Bi2Mo3O12 in P21/c, F on O's site, site 4e at 0.38 0.21 0.43, in the growth that favours it most by r²SCAN with HSE06 band edges (remark: further charges may be stable) → formation energy with Fermi level at valence band top (charge +1) -2.05 eV, formation energy with Fermi level at valence band top (charge 0) 0.58 eV, formation energy with Fermi level at valence band top (charge -1) 4.41 eV